First-principles data

formula, system, theory, remark, core-level Ru 3d5/2 binding-energy shift (relative to the substrate's own line) [eV]
clean RuAl(110) surface, "surface Ru atom (bonded to 6 Al and 4 Ru, and to Cl of the adsorbate; level with the adsorbate-free surface's top heavy atom; one of 2 alike) beside reacted ClF3 (split into Cl (on Al and Ru), F (on Al and Ru) and 2 × F (on Al)), 1.00 nm⁻² coverage", PBEsol ΔSCF on r2SCAN+rVV10 geometries, "its lab check passed, but had no case like this; other products may be lower", -0.11